Calculated properties

SevenNet-l3i5+D3(BJ) (machine-learned potential) gives an Al atom occupying a Sn lattice site in barium stannate (BaSnO$_{3}$) (Imma) (1 in 6) (remark: doubtful) a substitutional energy of -1.45 eV. MACE-MPA-0 (machine-learned potential) predicts that a Fe atom occupying a vanadium lattice site (5-fold site) in V$_{4}$N$_{3}$ (I4/mmm) (1 in 20) has a substitutional energy of 2.13 eV. optB88-vdW predicts that a Zr atom occupying a Ti lattice site in TiSn$_{3}$S$_{2}$Se$_{6}$ (P3m1) (1 in 4) (remark: doubtful: it includes the strain energy of another functional's geometry) has a substitutional energy of -0.94 eV. DFT-r2SCAN gives Fe substituting for Cu in CoAuCuSn3 (P-3m1) (1 in 6) (remark: doubtful) a substitutional energy of 0.30 eV. SCAN+rVV10 predicts that Ba substituting for Y in YRhH6 (R-3m) (1 in 4) (remark: doubtful: it includes the strain energy of another functional's geometry) has a substitutional energy of 2.48 eV. DFT-r2SCAN gives a Cd atom occupying a Zn lattice site in Pt$_{5}$PdZn$_{2}$ (Pbam) (1 in 8) a substitutional energy of 0.52 eV. DFT-PBEsol gives a P atom occupying a C lattice site in Sc$_{4}$GeC$_{2}$Bi (P-6m2) (1 in 8) (remark: doubtful: the cells may differ in a second way, such as a distortion that only some of them made, so their differences needn't come from the stated change) a substitutional energy of -1.00 eV. DFT-PBEsol gives a Sn atom occupying a Sb lattice site (6-fold site) in indium antimonide-IV (Cmcm) (1 in 12) (remark: doubtful) a substitutional energy of 0.19 eV. PET-OMat-S (machine-learned potential) predicts that a Cl atom occupying a S lattice site (site 2 of 2) in Sc$_{6}$Ge$_{2}$PS$_{3}$ (P-1) (1 in 9) has a substitutional energy of 0.78 eV. DFT-HSE06 predicts that a Li atom occupying a Zn lattice site in Ba$_{2}$PtCuZn$_{6}$ (R-3m) (1 in 18) has a substitutional energy of 0.11 eV. BEEF-vdW predicts that a Zn atom occupying a Pt lattice site in ScPtGe (Pnma) (1 in 8) (remark: doubtful: it includes the strain energy of another functional's geometry) has a substitutional energy of 1.61 eV. r2SCAN-L gives a Si atom occupying an Al lattice site (site 2 of 7) in MoAl$_{4}$ (P1) (1 in 24) (remark: doubtful: it includes the strain energy of another functional's geometry) a substitutional energy of 0.24 eV. DFT (LDA) predicts that a Pb atom occupying an In lattice site (site 6 of 7) in In$_{7}$GaAs$_{6}$Sb$_{2}$ (Pm) (1 in 14) (remark: doubtful: it includes the strain energy of another functional's geometry) has a substitutional energy of 1.05 eV. DFT-r2SCAN predicts that a Pd atom occupying a Pt lattice site (14-fold site) in Pt$_{3}$Ni$_{4}$Ge$_{4}$ (P3m1) (1 in 9) has a substitutional energy of -0.07 eV. HSE06+D3(BJ) gives a Sb atom occupying a Se lattice site in NbW$_{3}$S$_{6}$Se$_{2}$ (Imm2) (1 in 4) a substitutional energy of 2.32 eV. DFT-r2SCAN gives an O atom occupying a N lattice site (next to 3 In, 1 Sc and 2 Y) in YScInN$_{3}$ (P2/m) (1 in 12) a substitutional energy of -2.54 eV. PBEsol+SOC predicts that a Sb atom occupying a Pb lattice site (site 2 of 2) in RbNaPb$_{2}$As$_{2}$ (P3m1) (1 in 8) (remark: doubtful: it includes the strain energy of another functional's geometry) has a substitutional energy of 0.22 eV. r2SCAN+rVV10 gives a Ge atom occupying a C lattice site in antiperovskite Ni$_{3}$ZnC (1 in 8) (remark: doubtful: it includes the strain energy of another functional's geometry) a substitutional energy of 1.37 eV. PET-OMat-S (machine-learned potential) predicts that a Hf atom occupying a Ca lattice site in CaFe$_{2}$Ni$_{3}$ (P6/mmm) (1 in 6) has a substitutional energy of -0.43 eV. PET-MAD-S 1.6 (machine-learned potential) gives Cd substituting for Mg in Mg4Co (I4/m) (1 in 20) a substitutional energy of -0.10 eV. DFT-HSE06 predicts that a Pd atom occupying a Cr lattice site (6-fold site) in C14 Laves phase TiCr$_{2}$ (1 in 24) has a substitutional energy of -1.14 eV. MACE-MPA-0 (machine-learned potential) gives a Ru atom occupying a Co lattice site (next to 4 B, 2 Co and 9 Ni) in FeCo$_{4}$Ni$_{3}$B$_{4}$ (Amm2) (1 in 12) a substitutional energy of 0.66 eV. r2SCAN+rVV10 predicts that Co substituting for Pd in Y2Pd6B (Fm-3m) (1 in 24) (remark: doubtful: it includes the strain energy of another functional's geometry) has a substitutional energy of 1.23 eV. DFT-HSE06 gives a Se atom occupying an As lattice site in K$_{2}$CaMgAs$_{2}$ (P-4m2) (1 in 8) (remark: doubtful: it includes the strain energy of another functional's geometry) a substitutional energy of -0.20 eV. DFT (LDA) gives Ge substituting for C (site 1 of 3) in Zr6C5 (C2/m) (1 in 15) (remark: doubtful: it includes the strain energy of another functional's geometry) a substitutional energy of 2.54 eV. MACE-MPA-0 (machine-learned potential) gives Sn substituting for S (site 8 of 8) in ZnS (P3m1) (1 in 24) a substitutional energy of 3.89 eV. DFT-r2SCAN predicts that a Mg atom occupying a Sc lattice site in ScNi$_{2}$ (Fd-3m) (1 in 8) has a substitutional energy of 0.65 eV. optB88-vdW predicts that a Pb atom occupying an Ir lattice site in Ca$_{5}$Ir$_{3}$O$_{12}$ (P-62m) (1 in 6) (remark: doubtful: it includes the strain energy of another functional's geometry) has a substitutional energy of 0.23 eV. SevenNet-0 (machine-learned potential) gives a P atom occupying an O lattice site (site 3 of 3) in K$_{2}$LiBO$_{3}$ (P1) (1 in 18) a substitutional energy of 5.02 eV. DFT-r2SCAN predicts that a Sn atom occupying a Si lattice site in Bi$_{2}$Si$_{2}$O$_{7}$ (C2/m) (1 in 6) has a substitutional energy of 4.89 eV. DFT-PBEsol predicts that a Sb atom occupying a Si lattice site in MnCo$_{2}$Si (P4/mmm) (1 in 8) has a substitutional energy of 2.08 eV. BEEF-vdW predicts that La substituting for Mo in beta-MoGe2 (I4/mmm) (1 in 9) has a substitutional energy of 1.92 eV.